Simulation summary

Crystal, System, Method, Remark, Result
IrCl(CO)₃ adsorbed on Si-terminated IrSi(011) (axes b < a < c) precovered with 7.6 Cl per nm², 1.57 nm² of surface per periodic cell, rev-vdW-DF2, "a bond is so stretched that an adsorbate may be little more than its pieces; the layer rearranges into a higher form than its reference, and a lower one may exist; an adsorbed state may be short-lived; it may split as it lands", net Bader charge on the adsorbate -0.80 e; work function change on adsorption -0.09 eV; highest harmonic wavenumber of the adsorbate 2046 cm-1
"SiMe3Cl adsorbed on fluorinated bixbyite In2O3(111), with 10.1 F per nm²", associative (non-dissociative) adsorption at 0.56 nm⁻², r²SCAN+rVV10, "one of several forms of this termination; at best metastable, as a reacted form is lower in r2SCAN+rVV10", net Bader charge on the adsorbate 0.12 e; vacuum level shift on adsorption -0.74 eV
SiH₃CH₃ adsorbate on a tetragonal WSi₂(112) slab with Si termination and a pre-existing Br adlayer of 6.4 atoms nm⁻², 1.24 nm² of surface per periodic cell, rev-vdW-DF2, the surface itself rearranges; the layer has a lower arrangement that the search missed, net Bader charge on the adsorbate 0.00 e; work function change on adsorption 0.00 eV; highest harmonic wavenumber of the adsorbate 3024 cm-1
CH₃ adsorbed on Cl-precovered Mo(110) with 5.3 Cl atoms per nm², 1.12 nm² of surface per periodic cell, rev-vdW-DF2, "the layer rearranges into a higher form than its reference, and a lower one may exist", net Bader charge on the adsorbate -0.49 e; work function change on adsorption -0.15 eV; highest harmonic wavenumber of the adsorbate 2941 cm-1
WF₆ adsorbed on the clean Nb(110) surface, associative (non-dissociative) adsorption at 0.81 nm⁻², r²SCAN+rVV10, "partly dissociated, with a bond stretched by over 18%; at best metastable, as a reacted form is lower in r2SCAN+rVV10", net Bader charge on the adsorbate -1.92 e; work function change on adsorption 0.58 eV
"CH₃/C54-TiSi₂(111) (Si termination, I precoverage 5.9 nm⁻²)", 1.36 nm² of surface per periodic cell, rev-vdW-DF2, the layer has a lower arrangement that the search missed, net Bader charge on the adsorbate -0.62 e; work function change on adsorption -0.02 eV; highest harmonic wavenumber of the adsorbate 3034 cm-1
SiCl₄ adsorbed on Si-terminated PtSi(011) (axes b < a < c) precovered with 17.7 Pt per nm², 1.58 nm² of surface per periodic cell, rev-vdW-DF2, -, net Bader charge on the adsorbate 0.07 e; work function change on adsorption -0.48 eV; highest harmonic wavenumber of the adsorbate 594 cm-1
CO adsorbed on Ni-terminated δ-Ni2Si(100) (axes b < a < c) precovered with 15.3 Si per nm², 1.05 nm² cell, rev-vdW-DF2, the surface itself rearranges, net Bader charge on the adsorbate -2.07 e; work function change on adsorption 0.12 eV; highest harmonic wavenumber of the adsorbate 1087 cm-1
MoF6 adsorbed on Si-terminated tetragonal MoSi2(112) precovered with 3.2 N(CH3)2 per nm², 1.24 nm² cell, rev-vdW-DF2, -, net Bader charge on the adsorbate -1.77 e; work function change on adsorption 0.94 eV; highest harmonic wavenumber of the adsorbate 662 cm-1
SiH3 adsorbed on Si-terminated TaSi2(10-12) precovered with 17.7 Ta per nm², 1.53 nm² cell, rev-vdW-DF2, an adsorbed state may be short-lived; the layer has a lower arrangement that the search missed, net Bader charge on the adsorbate -0.77 e; work function change on adsorption 0.06 eV; highest harmonic wavenumber of the adsorbate 2113 cm-1
"Rh adatom on Si-terminated RhSi(011) (MnP type, b < a < c setting) with 7.6 Cl nm⁻² preadsorbed", 1.58 nm² of surface per periodic cell, rev-vdW-DF2, the surface itself rearranges, net Bader charge on the adsorbate -0.33 e; work function change on adsorption 0.01 eV; highest harmonic wavenumber of the adsorbate 233 cm-1
atomic N adsorbed on α-quartz SiO2(0001) with 9.7 F per nm², coverage 0.70 per nm², r²SCAN+rVV10, "at best metastable, as a reacted form is lower in r2SCAN+rVV10", net Bader charge on the adsorbate 0.01 e; vacuum level shift on adsorption -0.02 eV; magnitude of the adsorbate's Hirshfeld spin moment 2.92 μB
Al(CH₃)₂Cl adsorbed at 2.5 acac nm⁻² precoverage on the Al-terminated RuAl(100) surface, "1.61 nm² cell, acac: acetylacetonate", rev-vdW-DF2, -, net Bader charge on the adsorbate -0.06 e; work function change on adsorption 0.13 eV; highest harmonic wavenumber of the adsorbate 3006 cm-1
SiH* on Mo₃Si(110) (Si-terminated) with 4.4 Cl per nm² pre-adsorbed, 1.35 nm² of surface per periodic cell, rev-vdW-DF2, -, net Bader charge on the adsorbate -0.13 e; work function change on adsorption -0.12 eV; highest harmonic wavenumber of the adsorbate 2121 cm-1
Al(CH₃)₂ adsorbed on the Al-terminated (001) face of θ-CuAl₂ after chlorine preadsorption to 9.6 atoms per nm², 1.46 nm² of surface per periodic cell, rev-vdW-DF2, the surface itself rearranges; the layer rearranges into a lower form than its reference; the layer has a lower arrangement that the search missed; may include a further rebuilding of the surface, net Bader charge on the adsorbate 0.88 e; work function change on adsorption -0.24 eV; highest harmonic wavenumber of the adsorbate 3020 cm-1
SiH₃(NiPr₂) adsorbed at the bare TiN(111) surface terminated by Ti atoms, associative (non-dissociative) adsorption at 1.08 nm⁻², r²SCAN+rVV10, "the slab's magnetism is unchecked; the slab's magnetism is probably much exaggerated; at best metastable, as a reacted form is lower in r2SCAN+rVV10", net Bader charge on the adsorbate -1.46 e; work function change on adsorption -1.31 eV; magnitude of the adsorbate's Hirshfeld spin moment 0.51 μB